gaseous W(CO)5(PH3)⁻, doublet, anion of: pentacarbonyl(phosphine)tungsten | ωB97X-D3(BJ) (remark: the ion is at best metastable) | largest C–W–P bond angle: 180 °